Simulation summary

Q: What does r2SCAN give for a (110) slab of cubic Ni<sub>2</sub>ZnGa (Fm-3m) (remark: on (110), nearest to Ni)?
A: The energy barrier for dissociating gaseous H<sub>2</sub> on the surface (r²SCAN) is 0.14 eV.

Task: estimate the r2SCAN result for tetragonal Re<sub>3</sub>OsAl<sub>4</sub>Si<sub>4</sub> (P4mm).
Answer: calculated density 9.96 g/cc, formation energy ΔE<sub>cp</sub> relative to the most competing phases 66 meV atom⁻¹, cohesive energy E<sub>c</sub> 5.78 eV per atom and DOS at the Fermi level 0.24 per eV per atom

Task: estimate the r2SCAN result for a (10-10) slab of trigonal Fe<sub>2</sub>Co (P-3m1).
Answer: vacuum work function 4.1 eV

Task: estimate the r2SCAN result for the (331) surface of Mo6Ni16Si7 (Fm-3m) (no spin).
Answer: surface energy γ 2.5 J/m2